Simulation summary

Q: What does rev-vdW-DF2 give for the reaction of adsorbed cyclopentadienyl to give adsorbed CHCHCHCHCH on the (110) surface of molybdenum (remark: not checked against measurements)?
A: The reaction energy (each species adsorbed separately) is -0.53 eV.

Task: estimate the rev-vdW-DF2 result for the ligand dissociation step (cyclo[CCHCHCHCHCH])Ru(CHD)(ad) → cyclo[CCHCHCHCHCH](ad) + Ru(CHD)(ad) on the (10-15) facet of Ru (chd: 1,3-cyclohexadiene) (remark: this method puts whole depositions too far uphill).
Answer: reaction energy (each species adsorbed separately) -0.26 eV